Ba1 O2 Y2 (space group I4/mmm); SevenNet-l3i5 (machine-learned potential) (remark: doubtful: it relaxed to a cell whose proportions differ from the given one's by over 8%); lowest optical phonon at the zone centre (negative if imaginary): 62.34 cm⁻¹
Sc4FePd2Zn (space group R-3m); PET-OMat-S (machine-learned potential); lowest optical phonon at the zone centre (negative if imaginary): 78.09 cm⁻¹